Formula  Space group  Case  Method  Surface energy per unit area [J m-2]
CaAuIn  Pnma  (112) surface  r2SCAN+rVV10  1.0